Computed values

According to r2SCAN+U, F₄NiSn [P-1] has a net magnetic moment of 0.0 μB/atom.

According to r2SCAN, AuLa₂ [Pnma] has a net magnetic moment of 0.0 μB/atom.

At the r2SCAN level, B₆Ir₉Tm₂ [P6/mmm] (remark: 4f moments left out) shows a net magnetic moment of 0.0 μB/atom.

According to r2SCANh, cubic O₈W₂Zr [P2₁3] has a net magnetic moment of 0.0 μB/atom.

At the r2SCAN+rVV10 level, Ge₃MoO₆ [C2/c] shows a net magnetic moment of 0.0 μB/atom.

According to r2SCAN, B2 GaIr has a net magnetic moment of 0.0 μB/atom.

According to r2SCAN, AsFeTi [P-62m] has a net magnetic moment of 0.0 μB/atom.

According to r2SCAN, N₂Y₃ [R-3m] (remark: the magnetic order is undecided) has a net magnetic moment of 0.0 μB/atom.